Calculated properties

crystal, symmetry, theory, remark, net magnetic moment μ [μB per atom]
Nd-Th-Al compound NdThAl4, No. 191, r2SCAN meta-GGA, 4f moments left out, 0.00